We ran HSE on BAl4PSb2As2 in Pm (remark: doubtful: it includes the strain energy of another functional's geometry) and found that its formation energy referenced to the R3m phases of BAl4PSb4 and BAl4PAs4 is 25.08 meV per atom.